| Compound | Space group | System | Functional | Result |
|---|---|---|---|---|
| LaAl2LuO6 | P3m1 | - | r2SCAN+D3(BJ) | orientationally averaged effective hole mass (harmonic average) 1.664 m_0 |
| Mg3SSe2 | P3m1 | - | r2SCAN+D3(BJ)-ATM | formation enthalpy -1.5 eV atom⁻¹ |
| La2PdCu3 | Pmm2 | - | SCAN+rVV10 | computed bandgap energy 0.0 eV |
| nickel(II) orthosilicate spinel | - | +3% equibiaxial strain in (111) | DFT (r2SCAN) | lowest optical phonon frequency at Γ (imaginary shown as negative) 154.4 1/cm |